Calculations on a cadmium dopant on an indium site in NiCu<sub>2</sub>In (space group #123) (1 in every 8 substituted) with PET-OMat-S (machine-learned potential) yield a substitutional energy of 0.32 eV.

Calculations on a neutral antimony antisite on the arsenic site in Sb<sub>3</sub>AsTe<sub>3</sub> (space group #12) (42-atom host supercell) with HSE12s yield a density of states N(E) averaged over approximately E<sub>F</sub> ± 0.4 eV of 0.120 states/eV per atom.

Calculations on a titanium dopant on a manganese site (site 2 of 3) in VMn<sub>3</sub>Se<sub>6</sub> (space group #146) (1 in every 9 substituted) with PBEsol (remark: not the ground state; doubtful) yield an a of 6.196 Å, a c of 16.49 Å, an avg. dopant–NN distance (6 neighbors) of 2.528 Å and a volumetric strain based on volume per atom of 2.279 %.

Calculations on a neutral phosphorus antisite on the sulfur site in a sheet of YZnPS (32-atom host supercell) with r2SCAN (remark: doubtful) yield an IP of 6.25 eV.

With PBEsol, we obtain for CoNi<sub>3</sub>Cu<sub>2</sub>(100) surface (space group #31) (slab thickness = 6.2 Å) a density of states N(E) averaged over approximately E<sub>F</sub> ± 0.2 eV of 1.211 states/eV per atom, a spin polarization near E<sub>F</sub> of -70.25 % and a largest on-site spin moment of 1.949 μ_B.

Calculations on Ga substituting for Cd in Pt3CdO6 (space group Cmmm) (1 in 4) with r2SCAN yield an a of 7.145 Å, a length of lattice vector b of 10.07 Å, a c of 3.242 Å, an avg. dopant–NN distance (8 neighbors) of 2.259 Å and a volumetric strain based on volume per atom of -0.690 %.

With WC, we obtain for Cu<sub>8</sub>Al(110) surface (space group #139) (slab thickness = 10.8 Å) an electron work function of 4.54 eV.

Calculations on Cu<sub>3</sub>AgHg<sub>2</sub>Si<sub>2</sub>S<sub>8</sub> (space group #1) with PBEsol (remark: doubtful) yield a hole effective mass (harmonic mean over directions) of 0.417 mₑ.

Calculations on a niobium dopant on a titanium site in TiPd<sub>2</sub>Zn (space group #139) (1 in every 8 substituted) with PBEsol (remark: doubtful: the average over energy may be far from the value at the Fermi level itself, and can even change the other way) yield a density of states N(E) averaged over approximately E<sub>F</sub> ± 0.4 eV of 0.723 states/eV per atom.

With r2SCAN, we obtain for Y<sub>4</sub>ZnAl<sub>3</sub> (space group #123) a heat of formation of -0.45 eV/atom.

With HSE06, we obtain for the neutral fluorine vacancy in Li<sub>4</sub>HF<sub>3</sub> (space group #221) (32-atom host supercell) a mean outward NN displacement Δr around the defect of 0.041 Å and a maximum host-atom displacement of 0.047 Å.

Calculations on AcAt<sub>3</sub>(0001) surface (space group #176) (slab thickness = 9.8 Å) with SCAN+rVV10 yield an IP of 5.90 eV.

Calculations on Ca4MgIn3 (space group R-3m) with PET-OMat-S (machine-learned potential) yield a heat of formation of -0.40 eV/atom.

With PBEsol, we obtain for CoAgCu<sub>4</sub>(110) surface (space group #99) (slab thickness = 7.3 Å) a surface energy γ of 1.66 J/m^2.

Calculations on an oxygen dopant on a nitrogen site (next to 5 Hf and 1 Ti) in Hf<sub>2</sub>TiN<sub>3</sub> (space group #11) (1 in every 12 substituted) with HSE06 yield a density of states N(E) averaged over approximately E<sub>F</sub> ± 0.4 eV of 0.297 states/eV per atom.

Calculations on a manganese dopant on a titanium site in Tl<sub>2</sub>InTiCl<sub>6</sub> (space group #148) (1 in every 4 substituted) with r2SCAN yield a substitutional energy of 1.43 eV.